Calculated properties

Formula, Symmetry, System, Functional, Result
cubic Al1 Fe1 Mn1 Nb1, "F-43m, #216", "neutral Al antisite on the Nb site, supercell of 32 atoms", PBEsol+DMFT, largest screened d-shell local moment in the paramagnetic phase 1.459 μ_B; maximum instantaneous local moment of a d shell 2.292 μ_B
orthorhombic Fe6 Ga6 Hf1, "Immm, #71", -, PBEsol+DMFT, largest screened d-shell local moment in the paramagnetic phase 1.469 μ_B; maximum instantaneous local moment of a d shell 2.174 μ_B
monoclinic Cs2 Ni1 P2 S6, "P21/c, #14", -, PBEsol+DMFT, largest screened d-shell local moment in the paramagnetic phase 1.828 μ_B; maximum instantaneous local moment of a d shell 1.886 μ_B
hexagonal Mo3 S6 Se2 V1, "P-6m2, #187", "neutral missing Se atom, supercell of 36 atoms", PBEsol+DMFT, largest screened d-shell local moment in the paramagnetic phase 0.519 μ_B; maximum instantaneous local moment of a d shell 1.842 μ_B
tetragonal ordered Mn3Ge0.5Si0.5, "P4/mmm, #123", -, PBEsol+DMFT, largest screened d-shell local moment in the paramagnetic phase 2.661 μ_B; maximum instantaneous local moment of a d shell 3.075 μ_B
tetragonal Al2 Cu1 Mo5, "P-4m2, #115", "neutral Mo antisite on the Cu site, supercell of 32 atoms", PBEsol+DMFT, largest screened d-shell local moment in the paramagnetic phase 0.146 μ_B; maximum instantaneous local moment of a d shell 1.807 μ_B
hexagonal Fe3 Ga1 Ge2, "P6/mmm, #191", -, PBEsol+DMFT, largest screened d-shell local moment in the paramagnetic phase 1.277 μ_B; maximum instantaneous local moment of a d shell 2.052 μ_B
tetragonal Co2 Fe5 Ni1, "I4/mmm, #139", -, PBEsol+DMFT, largest screened d-shell local moment in the paramagnetic phase 2.347 μ_B; maximum instantaneous local moment of a d shell 2.642 μ_B
hexagonal Mn1 Sn1, "P6/mmm, #191", "(10-11) surface, film thickness 4.2 Å", PBEsol+DMFT, largest screened d-shell local moment in the paramagnetic phase 3.706 μ_B; maximum instantaneous local moment of a d shell 3.808 μ_B
cubic C1 Mn3 Zn1, "Pm-3m, #221", "P substituting for C, 14.3% P-doped", PBEsol+DMFT, largest screened d-shell local moment in the paramagnetic phase 1.841 μ_B; maximum instantaneous local moment of a d shell 2.568 μ_B
VPtSe4, C2/m, -, PBEsol+DMFT, largest screened d-shell local moment in the paramagnetic phase 1.116 μ_B; maximum instantaneous local moment of a d shell 2.013 μ_B; effective mass enhancement 2.886
tetragonal Al2 Co5 Ti3, "P4/mmm, #123", "(1 1 0) surface, film thickness 4.1 Å", PBEsol+DMFT, largest screened d-shell local moment in the paramagnetic phase 0.219 μ_B; maximum instantaneous local moment of a d shell 1.624 μ_B; effective mass enhancement 1.315